Compound	Symmetry	Functional	Formation enthalpy [eV/atom]
Hf4N3	R3m	r²SCAN	-1.64